Calculated properties

r2SCAN predicts that amorphous SiOCN with 11% H and one added Cu atom (charge +2, mean over cells' lowest sites) (remark: the glass is a bond-switching model) has an atoms-in-molecules (AIM) charge on Cu of 0.98 e and a M_tot of 1 μ_B.
RPBE gives bcc Mo symmetric tilt Σ9 (221)/[1-10] GB with H solute (one solute atom per 0.89 nm²) (remark: the same calculation in r2SCAN missed its lab check) a solute trapping energy at the most stable trap site relative to an interstitial site in bulk Mo, negative if trapped of -0.84 eV.
r2SCAN gives a Zn atom (bonded to 4 O at 1.89 to 2.19 Å) in amorphous InGaZnO4 (cooled at 3 K/ps) (defect-free, quenched sample 3) (remark: such values missed their lab check; a learned potential made the glass) an electric quadrupole interaction constant C_Q(⁶⁷Zn) of 29.0 MHz and a quadrupole asymmetry parameter η of 0.22.
PBEsol gives Si migration by the vacancy mechanism in zinc-blende GaAs (F-43m) (path: the lowest for long-range travel, on Ga's site, paired with a vacancy of Ga, charge -2) (remark: the same calculation in r2SCAN missed its lab check) a migration volume (positive if pressure raises the barrier) of -1.0 Å3, a rate of change of the diffusion barrier with equibiaxial tensile strain in the (001) plane, lowest value over orientations of -41 meV/%, a strain derivative of the migration barrier for biaxial strain in the (001) plane (tensile positive), maximum over orientations of 96 meV/%, a min. dE_m/dε over orientations (uniaxial stress ∥ [110], tensile ε > 0) of -23 meV/% and a max. dE_m/dε over orientations (uniaxial stress ∥ [110], tensile ε > 0) of 57 meV/%.
harmonic transition-state theory on optB88-vdW//rev-vdW-DF2 gives the reaction Ti(N(CH3)2)2Cl2* + AlH3* → Ti(N(CH3)2)2Cl* + AlH3Cl* on Al-terminated γ-TiAl(110) (remark: the same calculation in rev-vdW-DF2 missed its lab check on barriers; a bond is so stretched that an adsorbate may be little more than its pieces; further bonds break past the saddle) a base-10 logarithm of the per-site reverse rate constant in s⁻¹ at 300 °C and unit coverages of 0.0.
vdW-DF2 gives InCl₃ on the bare RuAl(110) surface (coverage 1.00 per nm², reacted: split into InCl (on Ru) and 2 × Cl (on Al and Ru), 2 In-Cl bonds opened) (remark: the same calculation in r2SCAN+rVV10 missed its lab check; counts from the monomer, though the vapour can be largely dimers) an energy of reactive adsorption from the gas phase, negative for exothermic adsorption of -3.22 eV.
CCSD(T)//ωB97X-D3(BJ) gives the gas-phase dissociative ionization e⁻ + AsOBr → AsBr + O⁺ + 2 e⁻ (remark: not checked against measurements) a thermochemical threshold at 0 K of 18.66 eV.
detailed balance with unit sticking on rev-vdW-DF2 gives HCN on Ru(0001) (remark: this method missed its lab check on binding energies) a log10 of the desorption rate constant in s⁻¹ at 200 °C of -4.6, a log10 of the desorption rate constant in s⁻¹ at 300 °C of -0.9 and a log10 of the desorption rate constant in s⁻¹ at 400 °C of 1.7.
transition-state theory on HSE06-D3(BJ)//r²SCAN+rVV10 with a ωB97M-V cluster correction predicts that the reaction F* + H* → HF(g) (recombinative desorption) at two bonded surface atoms (Si-F and Si-H) on otherwise hydrogen-terminated Si(110) surface (1.25 nm² cell) (remark: r2SCAN+rVV10 missed its lab check on barriers; the products lie above the transition state) has a log k (base 10, s⁻¹), 400 °C of -10.0, a log k (base 10, s⁻¹), 600 °C of -4.6, a log k (base 10, s⁻¹), 800 °C of -1.3 and a log k (base 10, s⁻¹), 1000 °C of 1.1.
r2SCAN gives V_O near an interface of HfO₂/SiO₂/Si(110) (1.0 Å into the amorphous SiO2 from interface 2, the first interface of SiO2 with HfO2, at a site bonded to 2 Hf + 1 Si) (remark: one site in one model; one charge is only metastable; the same calculation in HSE06 missed its lab check) a thermodynamic transition level ε(+1/0) relative to the Si valence band maximum of -0.55 eV.
detailed balance with unit sticking on RPBE//rev-vdW-DF2 predicts that atomic Cl on the mixed Al/Co-terminated CoAl(110) surface (remark: the same calculation in rev-vdW-DF2 missed its lab check on binding energies) has a log10 of the desorption rate constant in s⁻¹ at 200 °C of -19.6, a log10 of the desorption rate constant in s⁻¹ at 300 °C of -13.7 and a log10 of the desorption rate constant in s⁻¹ at 400 °C of -9.5.
HSE06 predicts that N on O's site next to interstitial Cu in alpha-quartz SiO2 (P3221) (charge -1, spin 1/2, about C1 symmetry, nucleus: O with 2 Si at 1.60 to 1.65 Å, 3.37 Å from the atom with the most spin) (remark: this charge is never the stable one) has an isotropic hyperfine parameter a for ¹⁷O of -15.1 MHz, an anisotropic part b of the ¹⁷O hyperfine interaction (A∥ = a_iso + 2b) of -2.84 MHz, a ¹⁷O quadrupolar coupling constant C_Q of -5.34 MHz, a η of 0.45, a net spin within the atom's Voronoi cell of 0.019 electrons and an integrated s spin density inside the atomic PAW sphere of 0.002 electrons.
transition-state theory on ωB97M-V//r²SCAN+rVV10 predicts that the reaction O-H* + HfCl4 → O-HfCl3* + HCl at a full inhibitor layer of (dimethylamino)trimethylsilane (bound by SiMe3(NMe2) + H* → SiC3H9* + C2H7N; 3.9 per nm²) on amorphous Ta₂O₅ with 4.7 OH/nm² (1.27 nm² cell, gas at 10 Pa) (remark: not checked against measurements; a higher saddle may lie on the way; an unconfirmed saddle; one patch of a glass that a learned potential made; the slab has a lower form; with estimated vibrations) has a log₁₀ of the net reaction rate per surface site (s⁻¹) at 150 °C, side reactions ignored of -25.7, a log₁₀ of the net reaction rate per surface site (s⁻¹) at 250 °C, side reactions ignored of -20.9 and a log₁₀ of the net reaction rate per surface site (s⁻¹) at 350 °C, side reactions ignored of -17.6.
rev-vdW-DF2 on r²SCAN+rVV10 geometries predicts that one Kr atom in amorphous ZrO2 (at one cell's bottleneck, in a ring of 5 Zr and 5 O atoms, centred 1.79 Å from the nearest atom of the undisturbed glass, closest contact Kr to O 2.52 Å) (remark: not checked against measurements; a learned potential made the glass; bonds of the glass change; a lower path may be missing) has a permeation activation energy E_P (maximum along the most favorable pathway through the glass, measured from the free gas) of 5.52 eV and an E_TS − E_min for diffusion (TS: highest point of the easiest path through the glass, min: lowest-energy site) of 3.68 eV.
B2GP-PLYP-D3(BJ)//ωB97X-D3(BJ) gives the gas-phase dissociative electron attachment e⁻ + AsH2(NEtMe) → AsH2⁻ + NEtMe (remark: not checked against measurements) a thermochemical threshold at 0 K of 1.11 eV.
a collision-limit estimate on CCSD(T)//PBE0-D3(BJ) gives the gas-phase reaction Ti(NEtMe)(OMe)3 → Ti(NEtMe)(OMe)2 + OMe (remark: not checked against measurements) an upper-bound log10 k(p→∞) at 200 °C, with k in s⁻¹ of -26.5, an upper-bound log10 k(p→∞) at 300 °C, with k in s⁻¹ of -18.5 and an upper-bound log10 k(p→∞) at 400 °C, with k in s⁻¹ of -13.0.
r²SCAN+rVV10//rev-vdW-DF2 gives the elementary step cyclo[CCHCHCHCHCH]* + O* -> cyclo[CCCHCHCHCH]* + OH* on the Rh(211) surface (remark: the same calculation in rev-vdW-DF2 missed its lab check; the slab's lower magnetic state isn't used) a reaction barrier referenced to the separately adsorbed reactants of 1.43 eV.
a collision-limit estimate on PBE0-D3(BJ) gives the gas-phase reaction TiCl3(OMe) → TiCl2(OMe) + Cl (remark: not checked against measurements) an upper-bound log10 k(p→∞) at 200 °C, with k in s⁻¹ of -24.2, an upper-bound log10 k(p→∞) at 300 °C, with k in s⁻¹ of -16.8 and an upper-bound log10 k(p→∞) at 400 °C, with k in s⁻¹ of -11.7.
PBEsol (partly with r²SCAN force constants) + T-matrix and Boltzmann transport predicts that Sn_C in zinc-blende silicon carbide (neutral) (remark: the same calculation in r2SCAN missed its lab check; may not be converged in the phonon mesh) has a defect concentration for a 10% reduction in lattice thermal conductivity at room temperature of 1.7e+18 cm^-3 and a defect concentration for a 50% reduction in lattice thermal conductivity at room temperature of 3.9e+19 cm^-3.
r²SCAN+rVV10 gives a C atom (bonded to 3 H and N; C-N 1.45 Å; one of 7 alike) of intact adsorbed Zr(NMe2)4 on amorphous Si3N4 with 4.3 NH2 and 4.3 NH per nm² (coverage 0.86 per nm²) (remark: one small patch, and a learned potential made the glass; the surface is metastable, as it has a lower form; partly dissociated, with a bond stretched by over 18%; a bond of the surface opens) a smallest bonded C–H distance of 1.09 angstrom, a longest C–H bond length of 1.10 angstrom and a perpendicular height above the outermost heavy atom of the adsorbate-free substrate of 2.0 angstrom.
transition-state theory on ωB97M-V//r²SCAN+rVV10 with a CCSD(T) cluster correction predicts that the reaction GeH4(g) → GeH3* + H* (dissociative adsorption; GeH3 goes to the Ge atom and H to the Si atom) at the two atoms of one dimer (bare Si and bare Ge) on 2×1-reconstructed Si(001), otherwise H-terminated (2.36 nm² cell) (remark: r2SCAN+rVV10 missed its lab check on barriers) has a log10 of the rate coefficient in s⁻¹ for crossing the barrier out of the adsorbed state at 800 °C of 10.0.
RPBE//rev-vdW-DF2 gives scission of surface-bound Ti(C₆H₆)(NH₂) into surface-bound Ti(NH₂) and C₆H₆ on the N/Ti termination of TiN(100) (remark: this method puts whole depositions too far uphill) a ΔE_r (each adsorbed species calculated separately) of 1.61 eV.
r2SCAN gives Cu substituting for Co at the coincidence interface of B20 CoSi(001) with Ti-terminated TiN(111) (most stable site, one solute atom per 1.15 nm², matched at 6:15 surface cells, rotated by 0°, TiN strained by 1.5% and -2.4%) (remark: an idealized interface, with no sites tried inside the TiN; the host has moments that may be an artifact; the interface was relaxed in a higher electronic state) a d_min(Cu-Si) at the Cu solute of 2.41 angstrom, a d_min(Cu-Co) at the Cu solute of 2.57 angstrom, a d_min(Cu-Ti) at the Cu solute of 2.85 angstrom, a Bader charge on the Cu solute atom of -0.12 e, a Hirshfeld magnetic moment of the copper solute of 0.00 μ_B and a Voronoi volume of the Cu solute of 13.2 Å3.
HSE06 gives MgZn2-type ScRe₂ (r2SCAN structure) a ρλ along the a axis at constant λ of 15.4 ×10⁻¹⁶ Ω m², a ρ₀λ product along c (constant mean free path approximation) of 10.7 ×10⁻¹⁶ Ω m² and a resistivity scaling figure of merit ρλ (constant-λ approximation, from orientation-averaged σ) of 13.4 ×10⁻¹⁶ Ω m².